compound  symmetry  system  theory  average displacement of first-nearest-neighbor atoms away from the defect site [Å]  max. displacement of host atoms [Å]
KBaHgSb  F-43m  neutral Ba-on-K antisite, 32-atom cell  r²SCAN  -0.012  0.060